DFT results

Li2Sc2Se3Te (C2); LDA (remark: doubtful); hole effective mass (harmonic mean over directions): 2.511 m_0
BaSrHfS4 (P2_1/m); r2SCAN; average of the 4 shortest interatomic distances from the Hf site: 2.368 Å
MgZrO3 (Imma); MACE-MPA-0 (machine-learned potential); atomic volume: 12.3 Å^3/atom
PbCdSSe (C2/m); r2SCAN; average of the 6 shortest interatomic distances from the Cd site: 2.821 Å
La4Ag2O (I4/mmm); MACE-MPA-0 (machine-learned potential); stiffness matrix element C44: 14.29 GPa; νH: 0.351; longitudinal sound velocity vl (polycrystalline): 3.375 km s⁻¹; polycrystalline shear wave velocity: 1.615 km s⁻¹; θD from elastic constants: 178.9 K
BiSb3S2Te4 (R3m); LDA; atomic volume: 28.3 Å^3/atom
Mo4AlPt3 (Amm2); PET-OMat-S (machine-learned potential); E_form: -0.30 eV per atom
CaYPS (R3m); rSCAN; computed band-gap energy: 0.89 eV